HSE12 run on Pd-Ni-Au compound Pd₂NiAu in No. 123, (110) face, 3.9-Å-thick slab (remark: doubtful: it includes the strain energy of another functional's geometry) finished: surface energy = 1.26 J/m2
PBE0 run on AsNa₃Se₃ in No. 161 finished: calculated widest gap near the Fermi level = 3.383 eV, calculated gap between filled and empty levels = 3.383 eV
hybrid DFT (HSE06) run on AgLiO₄S in No. 82, (100) face, 12.7-Å-thick slab finished: calculated smallest direct gap = 4.711 eV
vdW-DF-cx run on Ca-Pd-Cu compound Ca₂Pd₂Cu in No. 43, (100) face, 4.8-Å-thick slab finished: density of states within about 0.2 eV of the Fermi level = 0.312 states/eV per atom
DFT (r2SCAN) run on Al2AsSb in R-3m, (010) surface, 9.5 Å film finished: work function = 4.40 eV
r²SCAN+rVV10 run on zirconium aluminum oxide (Zr₃Al₂O) in No. 213, (001) face, 7.3-Å-thick slab finished: surface energy = 2.14 J/m2
SevenNet-l3i5 (machine-learned potential) run on W5Ag in Cmmm finished: lowest optical phonon at the zone centre (negative if imaginary) = 92.14 cm⁻¹
PET-OMat-S (machine-learned potential) run on GeSi₇Sn₄ in No. 8, neutral Si vacancy (site 2 of 7), relative to the pure elements, supercell of 36 atoms (remark: doubtful: a label or description may not fit the structure that was computed) finished: formation energy = 0.93 eV
SCAN+rVV10 run on magnesium lead selenide (Mg₂Pb₅Se₇) in No. 2, Na-on-Mg substitution, substitution level 1/4 (remark: doubtful: it includes the strain energy of another functional's geometry) finished: substitution energy = 0.66 eV
DFT (r2SCAN) run on CHfN₃Zr₃ in No. 99, (110) face, 6.9-Å-thick slab finished: work function = 2.34 eV
mTASK run on B₂MnO₆Sn in No. 148, neutral interstitial H atom, calculated in a cell of 40 atoms finished: net spin moment of the cell = 19 μB, largest spin moment on one atom = 4.705 μB
PET-OMat-S (machine-learned potential) run on ThCr2Si2-type Fe₂Ge₂Np finished: formation energy = -0.17 eV/atom
r²SCAN+SOC run on AsLa₂Se in No. 123, (110) face, 12.1-Å-thick slab (remark: doubtful) finished: density of states within about 0.2 eV of the Fermi level = 0.327 states/eV per atom
DFT (r2SCAN) run on copper manganese selenide (Cu₄MnSe₄) in No. 121, (001) face, 16.7-Å-thick slab finished: surface energy = 0.65 J/m2
hybrid DFT (HSE06) run on Cu2HgI4 in P-42m, Ga substituting for Hg, 1 in 4 (remark: doubtful: it includes the strain energy of another functional's geometry) finished: substitution energy = 0.40 eV
DFT (PBEsol) run on Heusler InMgNi₂ in No. 225, Pb-on-Mg substitution, substitution level 1/8 finished: density of states within about 0.4 eV of the Fermi level = 0.582 states/eV per atom
DFT (PBEsol) run on praseodymium rhodium silicide (PrRh₂Si₂) in No. 139, (100) face, 4.0-Å-thick slab finished: density of states within about 0.2 eV of the Fermi level = 2.051 states/eV per atom, spin polarisation near the Fermi level = 76.87 %, largest spin moment on one atom = 2.144 μB
DFT (r2SCAN) run on Cr3GaHfSe8 in R3m finished: lattice constant a = 7.465 Å, lattice constant c = 18.26 Å
hybrid DFT (HSE06) run on LuSeO3Cl in Pnma, N substituting for O (2-fold site), 1 in 12 finished: lattice constant a = 7.379 Å, lattice constant b = 6.852 Å, lattice constant c = 8.700 Å, mean distance from the doped site to its nearest neighbour = 1.691 Å, change in volume per atom = 0.963 %
hybrid DFT (HSE06) run on ordered Cd₀.₅Zn₀.₅S₀.₇₅Se₀.₂₅ in No. 42, neutral interstitial S, calculated in a cell of 32 atoms finished: largest shift of a host atom = 1.099 Å
DFT (PBEsol) run on Ti2Ga in Cmcm, (001) surface, 6.8 Å film finished: surface energy = 2.02 J/m2
MACE-MPA-0 (machine-learned potential) run on Rh2O3(II)-type gallium oxide finished: formation energy = -1.94 eV/atom [expt.: Ga2O3 (C2/m): formation enthalpy = -1090 kJ/mol, or -2.25 eV/atom]
DFT (r2SCAN) run on Cs2KCrBr6 in Fm-3m finished: magnetic moment = 0.30 μB/atom
HISS run on Rb2NiCl5 in I4mm finished: calculated band gap = 2.01 eV
DFT-LDA run on calcium scandium boride (CaScB₄) in No. 191, (11-20) face, 4.8-Å-thick slab (remark: doubtful: it includes the strain energy of another functional's geometry) finished: surface energy = 2.56 J/m2
DFT (PBEsol) run on ordered In₀.₄Ga₀.₆P₀.₂Sb₀.₈ in No. 160 (remark: without LO-TO splitting) finished: highest zone-center phonon = 332 cm-1
optB86b-vdW run on Cd₂HgSe₂Te in No. 44, (100) face, 11.0-Å-thick slab finished: ionization potential = 5.33 eV
PET-MAD-S 1.6 (machine-learned potential) run on Y4AsP2Sb in Cmmm finished: shear modulus (Hill average) = 50.74 GPa, Young's modulus (Hill average) = 124.0 GPa, highest zone-centre vibration of the computed cell = 249.2 cm⁻¹, energy of mixing from Y4As3Sb and Y4P3Sb in the Cmmm structure = 11.70 meV/atom, Poisson's ratio (Hill average) = 0.222, longitudinal speed of sound in a polycrystal = 5.284 km/s
DFT (r2SCAN) run on gadolinium titanate in No. 227, F-on-O substitution (next to 4 Gd), substitution level 1/28 finished: substitution energy = 1.23 eV
SG4 run on actinium rhodium hydride (AcRhH₆) in No. 166, Co-on-Rh substitution, substitution level 1/4 finished: calculated widest gap near the Fermi level = 1.678 eV, calculated gap between filled and empty levels = 1.678 eV
BEEF-vdW run on ordered Ba₀.₂Sr₀.₈O in No. 12, (010) face, 7.3-Å-thick slab finished: electron affinity = 2.01 eV
DFT-LDA run on pyrite-type iron ditelluride, (001) face, 6.2-Å-thick slab finished: surface energy = 0.99 J/m2